{"formula": "CsTeTl", "sg": "P3m1", "xc": "DFT (r2SCAN)", "effective mass of electrons [m₀]": 0.86}
{"formula": "I2Se2Zr", "sg": "C2/m", "case": "+1% biaxial strain in the (001) plane", "xc": "r2SCAN+D3(BJ)", "lattice constant a [Å]": 7.370, "b [Å]": 12.91, "lattice parameter c [Å]": 7.476, "density ρ [g/cm3]": 5.027, "average nearest-neighbor distance [Å]": 2.664, "shortest center-to-vertex distance in the Zr coordination polyhedron [Å]": 2.741}